Simulation summary

Task: estimate the r²SCAN result for Hg3CdSeSTe2 (Pm).
Answer: alloy formation enthalpy from the R3m parent compounds Hg₃CdSe₂Te₂ and Hg₃CdS₂Te₂ -0.574 meV atom⁻¹